First-principles data

1. amorphous InGaZnO4 (a-InGaZnO4), O atom (bonded to 3 Ga; 3.33 Å from the defect) at an O vacancy (charge +2; the missing O was bonded to 2 In and 1 Zn; nearest metals Zn at 2.0 Å, In at 2.1 Å, In at 2.3 Å, Zn at 2.7 Å and Zn at 3.1 Å): r2SCAN (remark: not checked against measurements; a learned potential made the glass; without the cell's charged background, about 0.2 eV higher per unit of positive charge; with the core hole its sign may differ) initial-state ΔBE(O 1s) vs. the O mean in the defect-free film 0.05 eV, initial-state O 1s core-level binding energy shift relative to the same atom in the defect-free structure -0.40 eV